## intermediate complex in the ligand exchange MoF₅ + AlI₃ → MoF₄I + AlFI₂ in the gas phase, doublet, old and new bonds both present
ωB97X-D3(BJ) results
d(Mo–F) for the bond broken by the reaction: 2.10 Å
Mo-F Mayer bond order (bond broken by the reaction): 0.34
d(Al–I) for the bond broken by the reaction: 2.62 Å
Al-I Mayer bond order (bond broken by the reaction): 0.62
distance between the Mo and I atoms that become bonded in the reaction: 2.78 Å
Mayer bond order of the Mo–I bond formed in the reaction: 0.83

## a-GaZnO (Ga:Zn = 1:1), hydroxyl's H at interstitial H (charge +1)
HSE06 on r2SCAN geometries results
remark: such values missed their lab check, which had only other elements; a learned potential made the glass; some sites include a lasting rearrangement of the glass
absolute ²H quadrupole coupling constant C_Q, averaged over 32 sites: 0.233 MHz
minimum magnitude of the ²H quadrupolar coupling constant C_Q over 32 sites: 0.121 MHz
²H C_Q magnitude (max. of 32 sites): 0.306 MHz
standard deviation (1σ) of the magnitude of the ²H quadrupolar coupling constant C_Q over 32 sites: 0.049 MHz
site-averaged ²H quadrupolar coupling magnitude abs(C_Q) over 6 sites with the host O bonded to 2 Ga: 0.200 MHz
²H nuclear quadrupole coupling constant C_Q for H on O coordinated to 1 Ga and 1 Zn (mean absolute value, 12 sites): 0.247 MHz

## heterobilayer of ZrSSe atop ZrSe₂ obtained from AbC CaB stacking by shifting the upper layer 5/12 of the cell's long diagonal, S-Zr-Se from the bottom, strain-matched to a common lattice, stacking letters run upward with anion sites capitalized, AbC AbC falls at 1/3
r2SCAN+rVV10 results
remark: not checked against measurements
total energy relative to the AbC AbC-stacked bilayer: 11.82 meV per unit cell
vertical distance between the nearest atomic planes of adjacent layers: 3.118 Å
potential step ΔV (upper minus lower vacuum): -69.1 mV

## SiHN(CH₃)₂* → SiN(CH₃)₂* + H* on the Mo/Si-terminated (110) surface of tetragonal MoSi₂
harmonic transition-state theory on r2SCAN+rVV10//rev-vdW-DF2 results
remark: the same calculation in rev-vdW-DF2 missed its lab check on barriers
base-10 logarithm of the forward reaction rate constant in s⁻¹ at 200 °C: 12.0
base-10 logarithm of the forward reaction rate constant in s⁻¹ at 300 °C: 12.3
base-10 logarithm of the forward reaction rate constant in s⁻¹ at 400 °C: 12.6
log10(k_rev/s⁻¹) at 300 °C, per site at unit coverages: 13.1

## a-GaZnO (Ga:Zn = 1:5), Zn atom (with a share of the trapped electrons; neighbours O at 1.99, 2.05 and 2.10 Å; nearest metal Zn at 2.61 Å; 1.9 Å from the defect) at an O vacancy holding one H (charge -1; as H on metal; the missing O was bonded to 4 Zn; nearest metals Zn at 1.9 Å, Zn at 2.0 Å, Zn at 2.1 Å, Zn at 2.2 Å and Zn at 3.4 Å)
HSE06 on r2SCAN geometries results
remark: such values missed their lab check; a learned potential made the glass; it may ionize in a larger cell; metals trap two of the electrons, and in HSE06 such forms are almost never as stable as charge +1
QCC C_Q for Zn-67: 11.8 MHz
EFG asymmetry parameter η: 0.85

## La- and W-codoped o-ZrO₂ (Pca2₁), La at 12.5% and W at 6.25% of the cation sublattice, relaxed lattice parameters and positions (zero stress), one Zr₂₆La₄W₂O₆₄ SQS, no configurational averaging
r2SCAN+rVV10 results
average effective coordination number of La: 6.8
average bond distance of La to its bonded neighbors: 2.388 Å
average effective coordination number of Zr: 6.5
average bond distance of Zr to its bonded neighbors: 2.145 Å
average effective coordination number of W: 5.2
average bond distance of W to its bonded neighbors: 1.907 Å

## amorphous SiO₂ surface with 4.1 OH groups per nm², band of the O-H stretch of weakly hydrogen-bonded OH bonded to Hf and Si (one mode per cell) at the reacting site before the step (O)2HfCl2* + H2O → (O)2HfCl(OH)* + HCl (earlier: HfCl4 binds at O-H and loses Cl as HCl, then the grafted group loses Cl as HCl to another O-H), cell area 1.5 nm²
PBEsol results
remark: one small patch, and a learned potential made the glass
d_avg of the bonds involved in the stretching mode: 0.986 Å

## cleavage of the Zr–O bond by aqueous H₂PO₄⁻ in the Zr(OH)₃-OZr(OH)₃ cluster model of ZrO₂, 3 extra explicit H2O, [etchant] = 1 M, incoming ligand coordinates to the metal first
r2SCAN-D4/SMD//B3LYP-D4 results
remark: this method missed its lab check; includes the metal's uptake of water; the metal may hold too few waters; forms with a further bridge, which can be much lower, were left out
relative Gibbs energy of the pre-reactive complex (25 °C, separated reactants as zero): -73.3 kJ mol⁻¹
free energy of TS1 (Zr–O formation with H transfer) relative to the isolated reactants at 25 °C: -68.7 kJ mol⁻¹
ΔG of the second intermediate vs. separated reactants (bond intact, new ligand other than H2O on the metal, 25 °C): -86.0 kJ mol⁻¹
ΔG(TS3, Zr–O cleavage) vs. separated reactants at 25 °C: -68.4 kJ mol⁻¹
G(product complex) − G(separated reactants) at 25 °C: -97.0 kJ mol⁻¹

## a-InGaO (In:Ga = 1:2), Ga atom (bonded to 4 O; 3.89 Å from the defect) at an O vacancy (charge 0; the missing O was bonded to 1 In and 2 Ga; nearest metals Ga at 1.6 Å, In at 1.7 Å, Ga at 1.9 Å, Ga at 3.0 Å and Ga at 3.4 Å)
r2SCAN results
remark: not checked against measurements; a learned potential made the glass; with the core hole its sign may differ
initial-state contribution to the Ga 1s binding energy shift from the average over Ga atoms in the defect-free film: 0.28 eV
ΔE_B(Ga 1s, initial state) with respect to the same site in the defect-free cell: 0.14 eV

## amorphous In-Ga-Zn oxide (In:Ga:Zn = 10:1:1), O atom (bonded to 2 In and 1 Zn; 2.71 Å from the defect) at an O vacancy holding one H (charge -1; as H on metal; the missing O was bonded to 3 In and 1 Zn; nearest metals In at 2.1 Å, In at 2.1 Å, Zn at 2.2 Å, In at 2.6 Å and Zn at 3.7 Å)
HSE06 on r2SCAN geometries results
remark: such values missed their lab check; a learned potential made the glass; it may ionize in a larger cell; metals trap two of the electrons, and in HSE06 such forms are almost never as stable as charge +1
nuclear quadrupole coupling constant C_Q of ¹⁷O: 4.37 MHz

## fragmentation of adsorbed Al(C₂H₅)₃Cl into Al(C₂H₅)₂Cl and C₂H₅ adspecies on Al-terminated Ni₂Al₃(10-11)
rev-vdW-DF2 results
remark: this method puts whole depositions too far uphill
surface reaction energy ΔE, each adsorbate in its own cell: -0.74 eV

## TaN (P-62m), Br trapped at a vacancy of N, Br next to 5 Ta and 6 N, including the vacancy's formation, Br taken from HBr with release of H2, removed N referred to the pure element
r2SCAN results
remark: not checked against measurements
solution energy E_sol excluding zero-point energy: 9.76 eV
zero-point-corrected energy of solution ΔE_sol: 9.79 eV

## reaction Ir(MeCp)(chd)* → Ir(cyclo[C(CH2)CHCHCHCH])(chd)* + H* on Ir(211) precovered with 5.5 H per nm², 1.82 nm² cell, chd: 1,3-cyclohexadiene
harmonic transition-state theory on optB88-vdW//rev-vdW-DF2 results
remark: the same calculation in rev-vdW-DF2 missed its lab check on clean surfaces' barriers; may be too fast, as any rise to the separated fragments isn't counted
decadic logarithm of the reactive sticking coefficient at 300 °C in the absence of blocking by the layer: 0.0

## bare TiN(100), surface Ti atom (bonded to 5 N and H, and to B of the adsorbate; 0.1 Å below the adsorbate-free surface's top heavy atom) beside the adsorbed product of the step BH3 → BH2* + H*, coverage 0.86 per nm²
r2SCAN ΔSCF on r2SCAN+rVV10 geometries results
remark: its lab check passed, but had no case like this; the product may have lower forms
Ti 2p3/2 binding energy shift relative to the substrate peak: 0.14 eV
Ti 2p3/2 initial-state shift vs. the substrate line: 0.26 eV
screening component of the substrate-referenced titanium 2p3/2 binding-energy shift: -0.12 eV

## amorphous In-Zn oxide (In:Zn = 1:5), Zn atom (bonded to 4 O; 3.39 Å from the defect) at an O vacancy holding one H (charge +1; as H on metal; the missing O was bonded to 4 Zn; nearest metals Zn at 1.9 Å, Zn at 2.0 Å, Zn at 2.0 Å, Zn at 2.6 Å and In at 3.0 Å)
LAK on r2SCAN geometries results
remark: such values missed their lab check; a learned potential made the glass
QCC C_Q for Zn-67: 19.1 MHz

## wurtzite aluminium nitride (P6₃mc, no. 186), Mo incorporated on the Al sublattice, net spin moment: 0 μB for charge +3, 1 μB for charge +2
HISS results
remark: such barriers missed their lab check, and real ones can be far lower
classical barrier to hole trapping by the defect in charge state +2, from configuration-coordinate curves: 0.03 eV
activation barrier for capture of a hole at charge +2, Marcus model: 0.03 eV